Computed values

Pb2SnCl8 (C2/m) by r²SCAN+rVV10 -> energy of formation -1.30 eV/atom
BiIn2S4 (Imma) by r²SCAN+rVV10 -> states at the Fermi level per eV per atom of its element (Bi 6s) 0.003, states at the Fermi level per eV per atom of its element (Bi 6p) 0.11, states at the Fermi level per eV per atom of its element (In 5s) 0.32, states at the Fermi level per eV per atom of its element (In 5p) 0.12, states at the Fermi level per eV per atom of its element (S 3p) 0.12
Mg2IrSi2 (C2/m) by r2SCAN meta-GGA -> volume 16.8 Å³/atom
Li3Ca2YbPb3 (P-6m2) by r2SCAN meta-GGA -> electrons per atom (filled shells, Yb 5d) 1.8, band centre from the Fermi level (filled shells, Yb 5d) -2.70 eV, electrons per atom (filled shells, Yb 4f) 13.7, band centre from the Fermi level (filled shells, Yb 4f) -0.61 eV, electrons per atom (filled shells, Pb 6s) 1.6, band centre from the Fermi level (filled shells, Pb 6s) -8.15 eV